Mg2CuIn8 (space group P4/mmm, #123) by DFT (r2SCAN) => net magnetic moment μ 0.00 Bohr magnetons per atom
Ac2MgHfTe6 (space group P21/c), (010) surface, slab: large by the study of adsorption in HSE06 (starting from r2SCAN+rVV10's structures) => ΔE_ads(CO) at the HSE06 level -0.66 eV
Li2Te7 (space group P-3m1, #164) by r2SCAN+D4 => calculated band-gap energy 0.00 eV
MgNi8Pt19Ag6Au2 (space group P-3m1), (0001) surface, slab: large by learned potential, on a structure that it relaxed and DFT didn't => MLIP adsorption energy of O (MLIP-relaxed structure, no DFT relaxation) 2.68 eV, OOH adsorption energy from a machine learning potential (structure relaxed with that potential, not DFT) 4.54 eV, MLIP adsorption energy of O relative to that of OOH (MLIP-relaxed structure, no DFT relaxation) -1.87 eV
MgZn3O4 (space group P-43m) by DFT (r2SCAN) => density 5.01 g/cm^3, E_hull (compound itself excluded from the hull) 37 meV atom⁻¹, cohesive energy Ec 4.12 eV per atom
HfMo2O8 (space group P63/m) by DFT (r2SCAN) => incompressibility 14 GPa
PrNi4Cd (space group F-43m), interstitial H by DFT (r2SCAN) (remark: 4f moments left out) => binding energy Eb of one inserted H atom 0.39 eV, relaxation volume of one H interstitial 3.6 Å³, H-induced change in net cell magnetic moment (one atom added) -0.46 Bohr magnetons
ordered PtSn0.5Si0.5(011) surface (space group P21/m, #11) by DFT-PBEsol => surface energy γ 1.04 J/m²